Computed values

At the SOGGA level, a neutral missing indium atom (V_In) (site 2 of 5) in La2CuIn7 (space group P4mm) (30-atom supercell) shows an electronic density of states near the Fermi level (within about 0.4 eV) of 0.411 states/eV per atom.
According to HSE06 hybrid DFT, yttrium substituting for hafnium (Y_Hf) (12-fold site) in Hf4ZrRh (space group P4/mmm) (x_Y = 25%) has an electronic density of states near the Fermi level (within about 0.4 eV) of 0.974 states/eV per atom.
According to r2SCAN meta-GGA, a neutral La-on-Pd antisite (9-fold site) in LaPdTl (space group P31m) (27-atom cell) has an electronic density of states near the Fermi level (within about 0.4 eV) of 0.649 states/eV per atom.
According to r2SCAN meta-GGA, a neutral missing boron atom (V_B) in Ca3Pt6PdB2 (space group C2/m) (36-atom supercell) has an electronic density of states near the Fermi level (within about 0.4 eV) of 0.338 states/eV per atom.
At the HSE06 hybrid DFT level, Pd15AuIn8 (space group Cm) shows an electronic density of states near the Fermi level (within about 0.4 eV) of 0.291 states/eV per atom.
According to r2SCAN meta-GGA, a neutral Ru vacancy (next to 8 Al, 1 Ni and 5 Ru) in Ru2NiCuAl2 (space group P4mm) (24-atom cell) has an electronic density of states near the Fermi level (within about 0.4 eV) of 0.827 states/eV per atom.
At the HSE06 hybrid DFT level, Zr8Rh (space group I4/mmm) shows an electronic density of states near the Fermi level (within about 0.4 eV) of 1.131 states/eV per atom.
At the MS-PBEl level, tin substituting for indium (Sn_In) (10-fold site) in BaLa3In2 (space group Pmc21) (site fraction 1/8) shows an electronic density of states near the Fermi level (within about 0.4 eV) of 1.016 states/eV per atom.
According to DFT (PBEsol), magnesium substituting for iridium (Mg_Ir) in Cu3Au-type NbIr3 (x_Mg = 2.08%) has an electronic density of states near the Fermi level (within about 0.4 eV) of 0.424 states/eV per atom.
At the r2SCAN meta-GGA level, sodium substituting for zirconium (Na_Zr) in Hf3Zr3FeBi2 (space group P31m) (site fraction 1/9) shows an electronic density of states near the Fermi level (within about 0.4 eV) of 0.715 states/eV per atom.
According to DFT (PBEsol), AuCu2Sn3 (space group P-3m1) has an electronic density of states near the Fermi level (within about 0.4 eV) of 0.326 states/eV per atom.
At the OFR2 level, Ca4Ag16BiSb3 (space group P-43m) shows an electronic density of states near the Fermi level (within about 0.4 eV) of 0.346 states/eV per atom and a CaAg4Bi–CaAg4Sb mixing energy (F-43m endmembers as reference) of -0.801 meV/atom.
According to DFT (PBEsol), a neutral missing tin atom (V_Sn) (12-fold site) in Sr3In8Sn3 (space group C2/m) (28-atom supercell) has an electronic density of states near the Fermi level (within about 0.4 eV) of 0.415 states/eV per atom.
At the DFT (PBEsol) level, Ti2V3C4 (space group C2/m) shows an electronic density of states near the Fermi level (within about 0.4 eV) of 0.422 states/eV per atom.
At the r2SCAN meta-GGA level, NbRh (space group Pmma) shows an electronic density of states near the Fermi level (within about 0.4 eV) of 0.862 states/eV per atom.
According to r2SCAN-L, a neutral missing rhenium atom (V_Re) (site 2 of 2) in Mo3Re2S10 (space group Cm) (30-atom supercell) (remark: doubtful: the average over energy may be far from the value at the Fermi level itself, and can even change the other way) has an electronic density of states near the Fermi level (within about 0.4 eV) of 0.310 states/eV per atom.
At the r2SCAN+SOC level, a neutral C vacancy (site 1 of 5) in ZrWTi3C5 (space group R3m) (40-atom cell) shows an electronic density of states near the Fermi level (within about 0.4 eV) of 0.263 states/eV per atom.
According to HSE03, copper substituting for iridium (Cu_Ir) (14-fold site) in RuIr2NiAl4 (space group P4mm) (site fraction 1/8) has an electronic density of states near the Fermi level (within about 0.4 eV) of 0.223 states/eV per atom.
At the DFT (PBEsol) level, Au substituting for Co (4-fold site) in Co2P (space group P-62m) (1 in 18) shows an electronic density of states near the Fermi level (within about 0.4 eV) of 0.886 states/eV per atom, a spin polarization P close to the Fermi level of -36.34 %, a net spin magnetisation per cell of 6.591 μB and a maximum atom-resolved spin moment of 0.941 μB.
According to DFT (PBEsol), a neutral interstitial nitrogen atom (N_i) in Hf2Pd2Cu2InGa (space group P-4m2) (32-atom supercell) has an electronic density of states near the Fermi level (within about 0.4 eV) of 0.342 states/eV per atom.
At the HSE06 hybrid DFT level, LaAu5Ga2Sn (space group P4/mmm) shows an electronic density of states near the Fermi level (within about 0.4 eV) of 0.337 states/eV per atom.
At the DFT (PBEsol) level, a neutral titanium-on-cobalt antisite (Ti_Co) in TiCoSn (space group P63/mmc) (36-atom supercell) shows an electronic density of states near the Fermi level (within about 0.4 eV) of 0.880 states/eV per atom.
According to r2SCAN meta-GGA, a neutral missing rhenium atom (V_Re) in ZrReSe4 (space group P-1) (36-atom supercell) has an electronic density of states near the Fermi level (within about 0.4 eV) of 0.426 states/eV per atom.
According to mBEEF, silicon substituting for antimony (Si_Sb) in half-Heusler ErNiSb (site fraction 1/8) has an electronic density of states near the Fermi level (within about 0.4 eV) of 1.053 states/eV per atom, a spin polarization P close to the Fermi level of -74.84 %, a net spin magnetisation per cell of 24.02 μB and a maximum atom-resolved spin moment of 2.655 μB.
According to HSE12, A15 Ta3Sn has an electronic density of states near the Fermi level (within about 0.4 eV) of 0.715 states/eV per atom.
At the r2SCAN+rVV10 level, Fe2Co3Ni2 (space group R3m) shows an electronic density of states near the Fermi level (within about 0.4 eV) of 0.856 states/eV per atom, a spin polarization P close to the Fermi level of -68.96 % and a maximum atom-resolved spin moment of 2.892 μB.
At the DFT (PBEsol) level, Y3Zn9Al2 (space group C2/m) shows an electronic density of states near the Fermi level (within about 0.4 eV) of 0.456 states/eV per atom.
At the HSE06 hybrid DFT level, ZrTiSb2 (space group P21) shows an electronic density of states near the Fermi level (within about 0.4 eV) of 0.409 states/eV per atom.
At the MS-B86bl level, zinc substituting for gold (Zn_Au) (next to 3 Au and 4 In) in Au3In4Bi3 (space group P3m1) (site fraction 1/9) shows an electronic density of states near the Fermi level (within about 0.4 eV) of 0.398 states/eV per atom.
At the r2SCAN meta-GGA level, hafnium substituting for strontium (Hf_Sr) in BaSr2Pd (space group Cmcm) (site fraction 1/12) shows an electronic density of states near the Fermi level (within about 0.4 eV) of 0.863 states/eV per atom.
At the HSE06 hybrid DFT level, copper substituting for titanium (Cu_Ti) in NiAs-type titanium monosulfide (site fraction 1/18) shows an electronic density of states near the Fermi level (within about 0.4 eV) of 0.473 states/eV per atom.
According to vdW-DF-cx, AgRh3Pt5 (space group Fmm2) has an electronic density of states near the Fermi level (within about 0.4 eV) of 1.615 states/eV per atom.